DFT results

FeCo4Ni3B4 (Amm2) | hybrid DFT (HSE06) | largest on-site spin moment: 2.996 μB
AcHgO6I (P312), neutral F interstitial, 27-atom cell | DFT (r2SCAN) | largest on-site spin moment: 0.150 μB
ZnMoO4 (P2/c), Si substituting for Zn, 1 in 4 | BEEF-vdW (remark: doubtful: differences from other cells or methods may come from unequal k-meshes, smearings or other settings) | largest on-site spin moment: 0.000 μB
Cr₂ZnC (P6₃/mmc) | BLYP (remark: doubtful) | largest on-site spin moment: 0.002 μB
gadolinium ditelluride (P4/nmm), (100) surface, 8.8 Å thick film | DFT (r2SCAN) | largest on-site spin moment: 6.795 μB
NdTeCl, (001)-oriented film, slab thickness of about 8 Å | MS0 | largest on-site spin moment: 2.671 μB
hexagonal diamond silicon (P6₃/mmc), lithium on a lattice site (Li_Si), on 1 of 48 sublattice sites | HSEsol | largest on-site spin moment: 0.061 μB
NaLaNiWO₆ (P2₁/m) | DFT (PBEsol) | largest on-site spin moment: 1.559 μB
InGaAl₄P₆ (P3m1), neutral phosphorus vacancy (V_P) (site 6 of 6), 36 atoms/cell | TASK | largest on-site spin moment: 0.090 μB
BaSr2RhO5 (Immm) | HISS | largest on-site spin moment: 0.594 μB
Co₃NiCu₂ (P6̄m2) | hybrid DFT (HSE06) | largest on-site spin moment: 2.092 μB
NbVO₄ (Pmc2₁) | DFT (r2SCAN) | largest on-site spin moment: 1.569 μB